Calculated properties

Crystal  Space group  Case  Functional  Remark  Result
single aluminum vacancy near the interface of fully strained Al0.5Ga0.5N on (0001)-oriented GaN  -  d = 6.0 Å into Al0.5Ga0.5N from interface 2, (000-1) N-face of GaN abutting Al0.5Ga0.5N, NN: 4 N  DFT-HSE06  one site in one model; the defect moves or rebonds away from this site; a broken-symmetry spin state; this method missed its lab check  U_eff = E(q+1) + E(q−1) − 2E(q) at q = +1 -0.13 eV
Ti2AlN  P63/mmc  C trapped at a vacancy of Al, C next to 3 Ti and 2 Al  r2SCAN+rVV10 on rescaled r2SCAN geometries  not checked against measurements; the lowest interstitial has a host atom off its site, which may take a high barrier to reach; in the undisturbed crystal it would dissolve less, bind to vacancies more strongly and perhaps move faster; a site further from the vacancy may bind it more  binding energy of interstitial carbon to the vacancy excluding ZPE (positive for attraction) -0.05 eV; zero-point-corrected vacancy binding energy E_bind of interstitial C (ZPE from r2SCAN, positive when binding is favorable) -0.01 eV
amorphous Ga-Zn oxide (Ga:Zn = 1:1)  -  Ga atom (bonded to 4 O at 1.83 to 1.86 Å) (the higher in coupling of 2 such), defect-free, quenched sample 6  HSE06 on r2SCAN geometries  such values missed their lab check; a learned potential made the glass  ⁷¹Ga NMR quadrupolar coupling parameter C_Q -9.0 MHz
single tungsten atom on the (110) face of rhodium  -  -  DFT-PBEsol  the same calculation in r2SCAN+rVV10 missed its lab check on metal adatoms; the adatom is metastable, as it's lower once it enters or rearranges the surface  adatom adsorption energy, E_ads = E(slab+atom) − E(slab) − E(atom) -8.263 eV
bare rutile SnO2(110)  -  ordered monolayer of the thiol C11H22S (R-SH → RS* + H*, R = undec-10-enyl, H* on a surface anion), 4.66 molecules per nm², 2 per cell  rev-vdW-DF2  this kind of calculation missed its lab check; sensitive to the slab's thickness  monolayer thickness (top atom of the uncoated surface to top atom of the molecules, excluding H) 13.1 Å
monoclinic HfO2(-111) fluorinated to 18.3 F atoms/nm²  -  intact adsorbed MoOCl4, adsorption density 0.76 nm⁻²  r2SCAN on r2SCAN+rVV10 geometries  the surface is metastable, as it has a lower form  change in vacuum level on adsorption (after minus before) 0.25 eV
amorphous LaAlO3 with one added Y atom  -  averaged over cells with only the lowest-energy site of each counted  DFT-r2SCAN  not checked against measurements; a learned potential made the glass; charge or spin leaves the guest in some cells  (3+/2+) triple donor level above the valence band 3.22 eV
gaseous GaH2Et  -  name: ethyldihydridogallium  binary-encounter-Bethe (BEB) theory on G0W0 levels//ωB97X-D3(BJ)  this method missed its lab check  total electron ionization (EI) cross-section maximum 10.2 Å²
zb-AlN:Li,Si with Li on 2.08% and Si on 4.17% of cation sites  -  fully relaxed, single Al45Si2LiN48 SQS  r2SCAN+rVV10  -  cell volume per cation 20.72 Å³
the gas-phase addition WO2Cl2 + H2S → WO(OH)(SH)Cl2  -  -  transition-state theory with Eckart tunneling on ωB97M-V//ωB97X-D3(BJ)  not checked against measurements; may be far slower at low pressure  log10 k at 100 °C (high-pressure limit, k in cm³ molecule⁻¹ s⁻¹) -23.4; log10 k at 200 °C (high-pressure limit, k in cm³ molecule⁻¹ s⁻¹) -21.5; log10 k at 300 °C (high-pressure limit, k in cm³ molecule⁻¹ s⁻¹) -20.1; log10 k at 400 °C (high-pressure limit, k in cm³ molecule⁻¹ s⁻¹) -19.1
CoCp(CO)2 adsorbed on Si-terminated CoSi2(111) precovered with 2.7 N(CH3)2 per nm²  -  1.49 nm² surface supercell  rev-vdW-DF2  -  net Bader charge of the adsorbate -0.43 e; work function shift upon adsorption -0.14 eV; highest-frequency harmonic mode of the adsorbate 3155 1/cm
aqueous-phase reaction between Si(OH)(CH3)2(OSiH3) and H2O2 forming Si(OH)(CH3)2(OOH) and SiH3(OH)  -  undissociated solutes at 1 mol L⁻¹ in pure water, no explicit solvent molecules  r2SCAN-D4/SMD//B3LYP-D4  checked against only a few measurements  ΔG of reaction (25 °C) 20.0 kJ/mol
Ta(NtBu)(NEt2)3 adsorbed on Si(100)-(2×1), with one F on each dimer atom  -  coverage 0.42 per nm², reacted: TaC16H39N4F (with F from the surface, on Si)  RPBE-D3//r2SCAN+rVV10  not checked against measurements; other products may be lower  adsorption energy with surface reaction, referenced to the gas-phase molecule (exothermic negative) -0.91 eV
BN  F-43m  vanadium (V, which isn't a vacancy) on B's site, charge +1, spin 1/2, about D2d symmetry, nucleus: V with 4 N at 1.79 Å, part of the defect and with the most spin  DFT-HSE06  not checked against measurements  CQ(⁵¹V) -7.78 MHz; electric field gradient asymmetry parameter 0.00
4H-silicon carbide  P6_3mc, no. 186  interstitial fluorine atom next to a magnesium substitutional on silicon, 4H polytype, charge +1, C1 but nearly Cs symmetry, local vibrational mode: the 4th highest of 5, in a phonon gap  DFT-r2SCAN  the ground state's spin is unsure  fractional contribution to the mode kinetic energy from a C neighbour 1.46 Å away from the F of the defect 0.29; fraction of the mode's kinetic energy localized on the defect's Mg atom 0.23; fraction of the mode's kinetic energy localized on the defect's F atom 0.06; fractional contribution to the mode kinetic energy from a C neighbour 2.11 Å away from the Mg of the defect 0.06; fractional contribution to the mode kinetic energy from a C neighbour 2.13 Å away from the Mg of the defect 0.05; fractional contribution to the mode kinetic energy from a Si neighbour 2.54 Å away from the Mg of the defect 0.03
O2* → 2 O* on Ir(100)  -  -  harmonic transition-state theory on r2SCAN+rVV10//rev-vdW-DF2  the same calculation in rev-vdW-DF2 missed its lab check on barriers; it probably has a faster way to split  log10 of the forward rate constant in s⁻¹ at 200 °C 11.7; log10 of the forward rate constant in s⁻¹ at 300 °C 11.9; log10 of the forward rate constant in s⁻¹ at 400 °C 12.1; log10 of the reverse rate coefficient in s⁻¹ per surface site at 300 °C, for unit coverages of the reacting species -9.3; log10 of the reactive sticking coefficient at 300 °C 0.0
lone cadmium atom on a free-standing one-layer InSe membrane with one missing Se atom in the top face  -  -  rev-vdW-DF2 on r2SCAN+rVV10 geometries  not checked against measurements  energy barrier for penetration through the sheet from above, measured from the landing site 1.29 eV; activation energy for passing through the sheet from below, starting from the landing site 1.18 eV
monoclinic zirconium dioxide  P2_1/c, no. 14  tantalum substitutional on zirconium next to a lanthanum substitutional on zirconium, charge -1, spin 1/2, about C1 symmetry, nucleus: Ta with 7 O at 1.99 to 2.25 Å, part of the defect and with the most spin  DFT-HSE06  transition-metal guests' couplings missed their lab check; the orbital term is left out, and may be large; the isotropic part lacks core polarization; in a test radical the isotropic part was over 25% off the all-electron value  anisotropic hf constant b(¹⁸¹Ta) (defined by A∥ = a + 2b) -65.4 MHz
LiF (bulk)  Fm-3m  etch reaction LiF(s) + Htfac(g) → Li(tfac)(g) + HF(g) (tfac = trifluoroacetylacetonate)  r2SCAN+rVV10  -  overall ΔE per removed atom 2.15 eV
zinc-blende GaP  F-43m  Sb on Ga's site, in its lowest form at each charge  DFT-HSE06  not checked against measurements  relaxation volume of the defect with charge +2, electron chemical potential at the VBM 13.4 Å³; Ω_rel for q = +2 with EF at the conduction-band minimum 7.0 Å³; biaxial strain coefficient of the formation energy ((001) plane, tensile strain positive) in charge state +2, Fermi energy at the valence-band maximum -84 meV/%; dE_f/dε (uniaxial stress ∥ [110], tensile ε > 0, q = +2, EF = E_VBM) -41 meV/%
CuAu-ordered GaAlAs2  P-4m2  interstitial Mn, an ordered alloy  DFT-HSE06  a lower state may be missing; this method missed its lab check on levels  0–0 transition energy for hole capture starting from charge state +1 1.24 eV; structural relaxation energy after a defect of charge +1 captures a hole 0.66 eV; ⟨ħω⟩ (h⁺ capture, initial q = +1) 23 meV; lower bound on the Huang–Rhys factor S for hole capture in charge state +1 29.2; classical energy barrier for hole capture by multiphonon emission at charge +1 0.13 eV; emission maximum assuming radiative hole capture by a center of charge +1 0.58 eV
ordered GeSe0.25S0.75  P-1, no. 2  interstitial fluorine atom, chemically ordered alloy  r2SCAN+rVV10 with HSE06 band edges  a lower state may be missing; such peaks were too low in GaN  peak photon energy emitted if electron capture by the 0 charge state is radiative 0.42 eV
vanadium mononitride (VN)  P-6m2, no. 187  vacancy-mediated migration of osmium, replacing vanadium, with a vanadium-site vacancy as its partner  RPBE on r2SCAN geometries  not checked against measurements; activation energies built on it missed their lab check  energy barrier for migration parallel to [001] 2.81 eV; Em (3D), upper bound 3.77 eV; highest saddle-point energy for solute jumps, relative to the most stable solute–vacancy pair 1.88 eV
HfZrO4  Pc  Ta on Hf's site next to Y on Zr's site, polar orthorhombic phase, Hf and Zr in alternate (001) planes, charge -1, spin 1/2, about C1 symmetry, nucleus: Zr with 7 O at 2.05 to 2.25 Å, 3.46 Å from the atom with the most spin  DD-PBE0 on HSE06 geometries  -  local spin population from Voronoi analysis 0.010 electrons
hydrogen interstitial near the heterointerface of an amorphous Y2O3 film on amorphous SiO2  -  d = 3.8 Å from interface 1 into a-Y2O3, bonding: 1 O (q = +2), 3 Y (q = -1)  TASK  one site in one model; shallow levels aren't counted; its depth differs with its charge  thermodynamically stable charge state with EF at the valence band maximum of amorphous Y2O3 1 e; equilibrium charge state at EF = EC in a-Y2O3 -1 e
Ag at an Pd site in a-Pd80Si20  -  averaged over sites  DFT-r2SCAN  a learned potential made the glass  Bader effective charge of Ag, positive for electron loss 0.08 e; Ag Bader volume 15.3 Å³; Ag magnetic moment 0 μ_B; nearest-neighbour distance from Ag 2.61 Å
a-InZnO (In:Zn = 2:1)  -  O atom (neighbours Zn at 1.96 Å (which has 5 O), In at 2.12 Å (6 O), In at 2.17 Å (6 O), In at 2.42 Å (6 O)), non-defective cell, melt-quench realization 8  r2SCAN ΔSCF  not checked against measurements; a learned potential made the glass  XPS chemical shift ΔEb of the O 1s level relative to its mean in the defect-free film -0.49 eV
titanium trialuminide (TiAl3)  I4/mmm, no. 139  Ar bound to the Al vacancy, most stable Al vacancy site, Ar with 4 Ti and 8 Al neighbors  DFT-r2SCAN  rough, from a coarse k-mesh  relaxation volume ΔV_rel 9.0 Å³
gaseous TeMe(OSiMe3)  -  name: methyl(trimethylsiloxo)tellurium  binary-encounter-Bethe (BEB) theory on G0W0 levels//ωB97X-D3(BJ)  not checked against measurements  Maxwell-averaged electron ionisation rate coefficient ⟨σv⟩ at Te = 2 eV 1.1e-15 m³/s; Maxwell-averaged electron ionisation rate coefficient ⟨σv⟩ at Te = 3 eV 6.7e-15 m³/s; Maxwell-averaged electron ionisation rate coefficient ⟨σv⟩ at Te = 5 eV 3.8e-14 m³/s; Maxwell-averaged electron ionisation rate coefficient ⟨σv⟩ at Te = 10 eV 1.8e-13 m³/s
shorted capacitor of polar (Pca21) Hf0.5Zr0.5O2 (001) on Ti-ended TiN(111) and under RuAl(110)  -  8 cation planes thick, ordered alloy, rock-salt TiN and CsCl-type RuAl strained to fit the film, abrupt single-domain model, polarization counted from cubic fluorite, at the top electrode  PBEsol with a finer k-mesh on r2SCAN+rVV10 geometries  the same calculation in r2SCAN+rVV10 missed its lab check; includes any change in the interface's bonding  n-type SBH difference between polarization states (away from minus toward the electrode) -0.31 eV
a-InZnO (In:Zn = 5:1)  -  O atom (bonded to 3 In and 1 Zn; 2.58 Å from the defect) at an O vacancy holding one H (charge +1; as H on metal; the missing O was bonded to 3 In and 1 Zn; nearest metals In at 1.8 Å, In at 2.0 Å, Zn at 2.2 Å, In at 2.4 Å and In at 3.4 Å)  HSE06 on r2SCAN geometries  such values missed their lab check; a learned potential made the glass; includes a lasting rearrangement of the glass  nuclear quadrupole coupling constant C_Q of ¹⁷O 3.16 MHz
pristine GaN(10-10)  -  C atom (bonded to 2 H, C and S) of intact adsorbed EtSH, adsorption density 1.01 nm⁻²  HSE06 ΔSCF on r2SCAN+rVV10 geometries  its lab check passed, but had no case like this; at best metastable, as a reacted form is lower  C 1s binding energy (referenced to the vacuum level of the adsorbate-free surface, calibrated to one measured line) 291.17 eV